{"formula": "reaction of SiH(OH)2–GeH3 (model compound for SiGe) with HF and the H3O⁺ ion that cleaves the Si–Ge linkage in water", "case": "extra explicit H2O: 3, etchant: 1 mol/L, preassociated, mechanism: associative", "xc": "ωB97M-V/C-PCM//B3LYP-D4", "remark": "this method missed its lab check; in ωB97M-V/SMD it lies below a neighboring minimum, so is no barrier from that side", "ΔG(separated reactants → TS3) at 25 °C with 2 H transfers in TS3 [kJ mol⁻¹]": 66.7}
{"formula": "aqueous cleavage of the Ge-O bond of Ge(GeH3)3-OH (a cluster model of germanium) by HF2⁻", "case": "3 additional explicit water molecules, 1 M etchant, associative mechanism", "xc": "ωB97M-V/SMD//B3LYP-D4", "remark": "this method missed its lab check; no saddle was found, so a constrained structure stands in for it", "Gibbs free energy of TS3 (Ge-O bond cleavage) relative to the separated reactants at 25 °C [kJ mol⁻¹]": 23.3}
{"formula": "Si–Si bond-breaking reaction of NH4⁺/F⁻ with SiH(OH)2-SiH3, a cluster model for silicon, in water", "case": "extra explicit H2O: 3, etchant: 1 mol/L, preassociated, mechanism: associative", "xc": "LC-ωPBE-D3(BJ)/SMD//B3LYP-D4", "remark": "this method missed its lab check; in ωB97M-V/SMD it lies below a neighboring minimum, so is no barrier from that side", "ΔG(TS3, H transfer) vs. separated reactants at 25 °C [kJ mol⁻¹]": 44.9}
{"formula": "aqueous cleavage of the Si-P bond of SiH2(OH)-PH2 (a cluster model of phosphorus-doped silicon) by water (helped by H3PO4)", "case": "3 additional explicit water molecules, 1 M etchant, associative mechanism", "xc": "LC-ωPBE-D3(BJ)/SMD//B3LYP-D4", "remark": "this method missed its lab check; in ωB97M-V/SMD it lies below a neighboring minimum, so is no barrier from that side", "relative Gibbs energy of transition state 3 (Si-P cleavage and 4 H transfers, separated reactants = 0, 25 °C) [kJ mol⁻¹]": 30.9}
{"formula": "aqueous cleavage of the Si-Si bond of SiH(OSiH3)2-SiH3 (a cluster model of silicon's native oxide) by water (helped by NH3)", "case": "3 additional explicit water molecules, 1 M etchant, associative mechanism", "xc": "ωB97M-V/SMD//B3LYP-D4", "remark": "this method missed its lab check; in ωB97M-V/SMD it lies below a neighboring minimum, so is no barrier from that side", "ΔG(TS3, H transfer) vs. separated reactants at 25 °C [kJ mol⁻¹]": 15.8}
{"formula": "Sn–O bond cleavage by F⁻ in the tin silicate cluster model SnF3-OSi(OH)3 in aqueous solution", "case": "pathway with the entering group first bound to the metal, at 1 M etchant with 3 more explicit waters", "xc": "ωB97M-V/SMD//B3LYP-D4", "remark": "this method missed its lab check; no saddle was found, so a constrained structure stands in for it; includes the metal's uptake of water; the metal may hold too few waters; forms with a further bridge, which can be much lower, were left out", "Gibbs free energy of TS3 (Sn-O bond cleavage) relative to the separated reactants at 25 °C [kJ mol⁻¹]": -97.5}
{"formula": "Ti–O bond-breaking reaction of the TiO2 model cluster Ti(OH)3-OTi(OH)3 with AcOH in water", "case": "pathway with the entering group first bound to the metal, at 1 M etchant with 3 more explicit waters", "xc": "PBE0-D3(BJ)/SMD//B3LYP-D4", "remark": "this method missed its lab check; no saddle was found, so a constrained structure stands in for it; includes the metal's uptake of water; the metal may hold too few waters; forms with a further bridge, which can be much lower, were left out", "Gibbs free energy of TS3 (Ti-O bond cleavage) relative to the separated reactants at 25 °C [kJ mol⁻¹]": 27.1}